Computed values

r²SCAN gives Sr3ScSn6 (R-3c) a states at the Fermi level of 0.55 per eV per atom.
r²SCAN gives Sr2ScNi3As4 (P-4m2) a reflectance (450 nm) of 36 %, a reflectance (550 nm) of 35 %, a reflectance (633 nm) of 39 % and a reflectance (650 nm) of 40 %.
r²SCAN predicts that Sc4Mg (I4/m) has a states at the Fermi level per eV per atom of its element (Sc 3d) of 0.87.
r²SCAN gives Zr6AuSb2 (P-62m) (remark: metallic, and in good metals electrons carry most of the heat) a bulk over shear modulus of 1.95, a longitudinal sound speed of 5.01 km/s, a transverse sound speed of 2.77 km/s, a mean sound speed of 3.08 km/s, a Debye temperature of 326 K and a minimum lattice thermal conductivity of 0.74 W/(m K).
r²SCAN gives Li2AgSiF8 (Cmmm) an electrons per atom (filled shells, Ag 4d) of 9.3, a band centre from the valence band top (filled shells, Ag 4d) of -2.19 eV, an electrons per atom (filled shells, Si 3p) of 0.6, a band centre from the valence band top (filled shells, Si 3p) of -5.93 eV, an electrons per atom (filled shells, F 2p) of 5.7 and a band centre from the valence band top (filled shells, F 2p) of -3.44 eV.
r²SCAN predicts that Hf2Au (I4/mmm) has a mean interband ε2 from 800 to 2500 nm of 31.
r²SCAN predicts that SrCa3GeSi3 (Pmm2) has a plasma frequency of 2.48 eV, a rms Fermi velocity of 4.13 ×10⁵ m/s, a resistivity times mean free path of 35.7 ×10⁻¹⁶ Ω m², a lowest plasma frequency of 1.69 eV, a highest plasma frequency of 3.05 eV and a resistivity times mean free path along best axis of 24.3 ×10⁻¹⁶ Ω m².
HSE predicts that Hg3In2S6 (R3) has a calculated band gap of 1.51 eV.
r²SCAN predicts that PtCu4Au5 (P4/mmm) has a permittivity at 633 nm (ε1) of -11 and a permittivity at 633 nm (ε2) of 11.
r²SCAN predicts that Ca3Mg7Rh4 (C2/m) has a volume of 20.8 Å³ per atom.
r²SCAN gives In2SnGeP4 (Fmm2) an elastic constant (C44) of 44.4 GPa, an elastic constant (C55) of 31.2 GPa and an elastic constant (C66) of 29.9 GPa.
r2SCAN+rVV10 gives Rb4OIBr (Cmcm) a mean Bader basin volume (Rb) of 29.3 Å³, a mean Bader basin volume (O) of 19.8 Å³, a mean Bader basin volume (I) of 60.7 Å³ and a mean Bader basin volume (Br) of 51.4 Å³.
r²SCAN gives Ti3NbFe8 (R3m) a volume of 13.3 Å³ per atom.
r²SCAN gives La2FeCo2 (Immm) a net moment of 0.00 μB per atom.
r²SCAN gives Cr2FeNi (Pmmm) a net moment of 0.91 μB per atom.
r²SCAN gives Ce3AlVS7 (P63) a field gradient Vzz (Al) of -0.24 ×10²¹ V/m², a field gradient's asymmetry (Al) of 0.00, a quadrupole coupling size (Al) of 0.850 MHz, a highest NQR line (Al) of 0.255 MHz, a field gradient Vzz (V) of -0.61 ×10²¹ V/m² and a field gradient's asymmetry (V) of 0.00.